Calculated properties

With r2SCAN, we obtain for Nb5Sb4 (niobium antimonide) [I4/m] a Nb 4d contribution to N(E_F) in states per eV per Nb atom of 0.68, a Sb 5s contribution to N(E_F) in states per eV per Sb atom of 0.015 and a Sb 5p contribution to N(E_F) in states per eV per Sb atom of 0.12.
Calculations on C10H16MoN6 [P-1] with r2SCAN+rVV10 yield an enthalpy of formation of -0.07 eV/atom.
With r2SCAN+rVV10, we obtain for PdSe6Cl2 [P21/c] a pressure coefficient of the band gap dE_g/dP of -93.5 meV/GPa, a calculated bandgap volume deformation potential α_V of 1.73 eV, a calculated slope of the minimum direct gap vs. ln(V/V_0) of 1.59 eV and a bulk modulus under hydrostatic loading of 18.5 GPa.
With r2SCAN, we obtain for GdBi3V4O16 (gadolinium bismuth vanadium oxide) [C222] a valence-band effective DOS at 300 K of 1.5e+20 cm^-3, a separation of the two highest valence bands in the VBM spin channel of 0.08 eV and an energy distance to the opposite-spin VBM of 0.01 eV.
Calculations on Ca2LaZn9 [R-3m] with r2SCAN yield an electric field gradient V_zz at Ca of -0.21 ×10²¹ V/m², a Ca quadrupolar asymmetry parameter η_Q of 0.00, a Ca quadrupolar coupling constant C_Q (absolute value) of 0.211 MHz, a highest Ca NQR frequency of 0.045 MHz, an electric field gradient V_zz at La of 6.08 ×10²¹ V/m² and a La quadrupolar asymmetry parameter η_Q of 0.00.
Calculations on NaMgAlCl6 (sodium magnesium aluminum chloride) [P-31c] with r2SCAN yield a ⟨q_Bader⟩(Na) of 0.90 e, a ⟨q_Bader⟩(Mg) of 1.74 e, a ⟨q_Bader⟩(Al) of 2.48 e and a ⟨q_Bader⟩(Cl) of -0.85 e.
With r2SCAN+rVV10, we obtain for AsO2 [P-1] an energy above the convex hull of 21 meV atom⁻¹, an E_coh of 4.18 eV/atom and a ρ_calc of 4.50 g/cm^3.
Calculations on Na3WO4Cl [P4/nmm] with GW (G₀W₀@r2SCAN) yield a calculated E_gap of 7.71 eV.
Calculations on ordered Hf0.5Ti2.5N2 [C2/m] with r2SCAN yield a density of states at the Fermi level with spin-orbit coupling of 0.51 per eV per atom and a SOC-corrected cohesive energy of 6.44 eV/atom.
Calculations on BaAg2GeF8 [P2/m] with r2SCAN shifted to the HSE06 gap yield a long-wavelength refractive index of 1.55, an electronic part of the relative permittivity (ε_el) of 2.40, a refractive index at 589 nm of 1.56, a zero-frequency electronic birefringence Δn(0) of 0.020, an optical birefringence at 589 nm of 0.020 and an Abbe's number of 64.
Calculations on C6H9Cl3O [P21/c] with r2SCAN+rVV10 shifted to the HSE06 gap yield a refractive index at 589 nm nearly normal to the bc plane of 1.60, an index of refraction for b-polarized light (589 nm) of 1.65 and a refractive index (589 nm, 4° from c) of 1.66.
With r2SCAN, we obtain for YAgAs2 (yttrium silver arsenide) [P4/nmm] a ρλ figure of merit along the worst transport axis of 315 ×10⁻¹⁶ Ω m².